Calculations on the reaction Si-H + HBr → Si-Br + H2 of one molecule with one Si-H bond in silicon-rich hydrogenated amorphous silicon nitride (SiN:H) with 13% H (modelled as Si52N56H16) (lowest found in a search over such bonds) with rev-vdW-DF2 on r2SCAN+rVV10 geometries (remark: barely checked against measurements; the glass is a bond-switching model; probably about 0.2 eV too low, to judge by coupled cluster on molecules; the molecule may have easier ways to react) yield an E(TS) − E(free molecule) − E(empty glass) of -0.12 eV.
Calculations on the reaction Si-N + HBr → Si-Br + H-N of one molecule with one Si-N bond in Si<sub>4</sub>O<sub>5</sub>N<sub>2</sub> with an amorphous structure (mean over 3 typical bonds) with rev-vdW-DF2 on r2SCAN+rVV10 geometries (remark: barely checked against measurements; a learned potential made the glass; probably about 0.2 eV too low, to judge by coupled cluster on molecules; many such bonds gave no path; at some sites the attacked bond doesn't fully break) yield an E(TS) − E(free molecule) − E(empty glass) of 1.71 eV and an activation energy E<sub>a</sub> from the lowest-energy pre-reaction state at the bond of 1.66 eV.
With rev-vdW-DF2 on r2SCAN+rVV10 geometries, we obtain for the reaction Nb-O + H2 → Nb-H + H-O of one molecule with one Nb-O bond in Nb<sub>2</sub>O<sub>5</sub> with an amorphous structure (lowest found in a search over such bonds) (remark: barely checked against measurements; a learned potential made the glass; probably about 0.2 eV too low, to judge by coupled cluster on molecules; the search is unsure in glasses with a metal; reducing the cations instead may be far more favourable; the attacked bond doesn't fully break) an E(TS) − E(free molecule) − E(empty glass) of 0.69 eV.
Calculations on the reaction Si-O + HBr → Si-Br + H-O of one molecule with one Si-O bond in amorphous SiOCN with 11% H (modelled as Si40O40N18C10H14) (lowest found in a search over such bonds) with PBE0-D3(BJ) on r2SCAN+rVV10 geometries (remark: barely checked against measurements; the glass is a bond-switching model; probably about 0.2 eV too low, to judge by coupled cluster on molecules) yield an E(TS) − E(free molecule) − E(empty glass) of 0.28 eV.
Calculations on the reaction Ge-Ge + H2S → Ge-SH + H-Ge of one molecule with one Ge-Ge bond in GeSe with an amorphous structure (mean over 3 typical bonds) with PBE0-D3(BJ) on r2SCAN+rVV10 geometries (remark: barely checked against measurements; a learned potential made the glass; probably about 0.2 eV too low, to judge by coupled cluster on molecules; many such bonds gave no path; at some sites the attacked bond doesn't fully break; at some sites it includes a lasting rearrangement of the glass) yield an E(TS) − E(free molecule) − E(empty glass) of 1.60 eV.
Calculations on the reaction La-O + H2 → La-H + H-O of one molecule with one La-O bond in amorphous LaAlO3 (at one 2.79 Å bond picked for a low transition state, with the attacked La bonded to 6 O, and the leaving O to 4 La at angles of 87°, 127° and 130° to the bond) with r2SCAN on r2SCAN+rVV10 geometries (remark: barely checked against measurements; a learned potential made the glass; probably about 0.2 eV too low, to judge by coupled cluster on molecules; the search is unsure in glasses with a metal; the attacked bond doesn't fully break) yield an E(TS) − E(free molecule) − E(empty glass) of 0.40 eV and an activation energy E<sub>a</sub> from the lowest-energy pre-reaction state at the bond of 0.30 eV.
With HSE06-D3(BJ)//r2SCAN+rVV10, we obtain for the reaction O-H* + GaMe3 → O-GaMe2* + CH4 (first ligand exchange) on monoclinic HfO<sub>2</sub>(-111) surface, hydroxylated to 2.3 terminal OH nm⁻² and 2.3 bridging OH nm⁻², with 2.3 H<sub>2</sub>O nm⁻² (1.31 nm² cell) (remark: r2SCAN+rVV10 missed its lab check on barriers) an E<sub>TS</sub> relative to separated reactants of -0.38 eV and a barrier for the back reaction of the adsorbed products of 2.01 eV.
With rev-vdW-DF2//r2SCAN+rVV10, we obtain for the etch step (*Ge)2(*GeCl)SiCl + Cl(g) → (*Ge)2SiCl2 + *GeCl• (Cl• breaking the Si-Ge dimer bond, from the Si side) on Si<sub>0.5</sub>Ge<sub>0.5</sub>(100)(2×1) with one Cl per dimer atom (at a site where one Si atom starts bonded to Cl at 2.04, Ge at 2.38, Ge at 2.39, Ge at 2.46 Å, 1.22 nm² cell) (remark: r2SCAN+rVV10 missed its lab check on barriers; its electronic state is in doubt; one random arrangement of the alloy; semilocal DFT tends to lower or remove radicals' barriers; without the halogen atom's spin-orbit coupling) a transition state energy with respect to the separated reactants of -1.74 eV.